First-principles data

HSE06 run on diamond cubic Si (Fd-3m), Te on Si's site next to a vacancy of Si, charge -1, spin 1/2, about Cs symmetry, nucleus: Si with 3 Si at 2.35 to 2.36 Å and 1 Te at 2.62 Å, 4.52 Å from the atom with the most spin, mean of 2 alike finished: spin-up minus spin-down electron count in the atom's Voronoi cell = 0.022 electrons, Ns↑ − Ns↓ in the atom's PAW sphere = 0.001 electrons, PAW-sphere p spin population of the atom = 0.010 electrons
r2SCAN on HSE06 geometries run on 4H-silicon carbide, silicon vacancy complexed with oxygen at an interstitial site (V_Si–Oᵢ), 4H polytype, charge -1, spin 1/2, on the hexagonal site of Si, about Cs symmetry, nucleus: Si with 4 C at 1.82 to 1.89 Å, 1.82 Å from the atom with the most spin, mean of 2 alike finished: spin-up minus spin-down electron count in the atom's Voronoi cell = 0.009 electrons
r2SCAN on HSE06 geometries run on sinoite (disilicon dinitride oxide), nitrogen-on-oxygen antisite complexed with an oxygen vacancy (N_O–V_O), charge 0, spin 1/2, about Cs symmetry, nucleus: Si with 1 O at 1.62 Å and 3 N at 1.72 to 1.73 Å, 3.85 Å from the atom with the most spin, mean of 2 alike finished: spin-up minus spin-down electron count in the atom's Voronoi cell = 0.000 electrons
PBEsol on HSE06 geometries run on β-silicon nitride (P6₃/m, #176), manganese on the silicon site (Mn_Si), charge +1, spin 1, about Cs symmetry, nucleus: Si with 4 N at 1.72 to 1.77 Å, 3.11 Å from the atom with the most spin, mean of 2 alike finished: spin-up minus spin-down electron count in the atom's Voronoi cell = 0.009 electrons
HSE06 run on monoclinic hafnium oxide (P2₁/c, #14), titanium on the hafnium site complexed with an oxygen vacancy (Ti_Hf–V_O), charge -2, spin 1, on the O site with 4 Hf at a mean 2.20 Å, about C1 symmetry, nucleus: Hf with 7 O at 2.04 to 2.27 Å, 3.37 Å from the atom with the most spin finished: spin-up minus spin-down electron count in the atom's Voronoi cell = 0.012 electrons, d-orbital spin population in the atom's PAW sphere = 0.010 electrons
r2SCAN on HSE06 geometries run on α-quartz SiO2 (P3221), Ge on Si's site next to a vacancy of O, charge -1, spin 1/2, about C1 symmetry, nucleus: Si with 3 O at 1.64 to 1.66 Å and 1 Ge at 2.62 Å, 2.62 Å from the atom with the most spin (remark: a lower, rearranged state exists) finished: spin-up minus spin-down electron count in the atom's Voronoi cell = 0.345 electrons
HSE06 run on wurtzite AlN (P63mc), interstitial H next to interstitial N, charge -1, spin 1/2, about Cs symmetry, nucleus: Al with 4 N at 1.76 to 1.92 Å, 1.76 Å from the atom with the most spin (remark: this charge is never the stable one) finished: spin-up minus spin-down electron count in the atom's Voronoi cell = 0.000 electrons, Ns↑ − Ns↓ in the atom's PAW sphere = -0.003 electrons, PAW-sphere p spin population of the atom = -0.002 electrons, d-orbital spin population in the atom's PAW sphere = 0.007 electrons
PBEsol on HSE06 geometries run on monoclinic ZrO2 (P21/c), interstitial H next to interstitial H, charge +1, spin 1/2, about C1 symmetry, nucleus: Zr with 7 O at 2.04 to 2.32 Å, 4.0 Å from the atom with the most spin (remark: this charge is never the stable one) finished: spin-up minus spin-down electron count in the atom's Voronoi cell = 0.035 electrons
DD-PBE0 on HSE06 geometries run on bixbyite yttrium oxide, hydrogen at an interstitial site (Hᵢ), charge 0, spin 1/2, about C3 symmetry, nucleus: Y with 6 O at 2.26 to 2.33 Å and 1 H at 2.44 Å, 2.44 Å from the atom with the most spin, mean of 4 alike (remark: this charge is never the stable one) finished: spin-up minus spin-down electron count in the atom's Voronoi cell = -0.002 electrons
DD-PBE0 on HSE06 geometries run on gallium phosphide, hydrogen at an interstitial site (Hᵢ), charge 0, spin 1/2, about C3v symmetry, nucleus: Ga with 4 P at 2.37 to 2.63 Å, with the most spin (remark: this charge is never the stable one) finished: spin-up minus spin-down electron count in the atom's Voronoi cell = 0.254 electrons
PBEsol on HSE06 geometries run on zinc-blende SiGe, boron at an interstitial site (Bᵢ), an ordered alloy, charge 0, spin 1/2, about Cs symmetry, nucleus: Ge with 4 Si at 2.41 to 2.47 Å, 3.47 Å from the atom with the most spin (remark: this charge is never the stable one) finished: spin-up minus spin-down electron count in the atom's Voronoi cell = 0.026 electrons
PBEsol on HSE06 geometries run on α-alumina (R3̄c, #167), magnesium on the aluminum site complexed with hydrogen at an interstitial site (Mg_Al–Hᵢ), charge +1, spin 1/2, about C1 symmetry, nucleus: Al with 6 O at 1.84 to 2.05 Å, 1.99 Å from the atom with the most spin (remark: this charge is never the stable one) finished: spin-up minus spin-down electron count in the atom's Voronoi cell = -0.004 electrons